DFT results

lithium magnesium tin germanide Li2MgSnGe2 (#160) by GGA-PBE → volume 21.6 Å³/atom